- Au2Ge2Te5 (P-3m1, No. 164): PBE (remark: doubtful) electronic density of states near the Fermi level (within about 0.2 eV) 0.415 states/eV per atom
- CsKCrF6 (F-43m, No. 216): LDA electronic density of states near the Fermi level (within about 0.2 eV) 0.824 states/eV per atom, spin polarization ratio near the Fermi energy 100 %